Computed values

Within PBEsol, PtNi3Si2 (space group P-6m2) (at 3 GPa) is found to have a volume of 12 Å³/atom.